In3Ga2Te5 (110) (I4/mmm) (t_film = 6.1 Å) was studied in LDA, where its electron work function equals 4.8 eV.
Within r2SCAN+SOC, RuPdGa2 (110) (Fm-3m) (t_film = 10.7 Å) is found to have an electron work function of 4.8 eV.
CaY2O2 (100) (I4/mmm) (t_film = 7.8 Å) was studied in LDA, where its electron work function equals 2.8 eV.
Within GGA-PBEsol, TaIr8 (110) (I4/mmm) (t_film = 11.6 Å) is found to have an electron work function of 5.4 eV.
TiNbMoCo (010) (Imm2) (t_film = 8.5 Å) was studied in SCAN+rVV10, where its electron work function equals 4.3 eV.
rock-salt CdO (001) (t_film = 16.5 Å) was studied in PBEsol+SOC (remark: doubtful), where its electron work function equals 5.0 eV.
Within GGA-PBEsol, the (100) surface of PdAl3 (Pnma) (10.1 Å film) (remark: doubtful: the cells may differ in a second way, such as a distortion that only some of them made, so their differences needn't come from the stated change) is found to have an electron work function of 4.5 eV.
Pd8CuSi2 (001) (Immm) (t_film = 11.4 Å) was studied in TASK, where its electron work function equals 4.7 eV.
Within LDA, Mg3Ga (11-20) (P-6m2) (t_film = 4.8 Å) is found to have an electron work function of 3.6 eV.
Within r²SCAN, the (010) surface of Ti3Cu2Al4 (C2/m) (6.4 Å film) is found to have an electron work function of 4.5 eV.
The (101) surface of CrIr (P4/mmm) (8.6 Å film) was studied in WC, where its electron work function equals 5.2 eV.
Ta2NbRu3 (110) (P4/mmm) (t_film = 8.6 Å) was studied in GGA-PBEsol, where its electron work function equals 4.6 eV.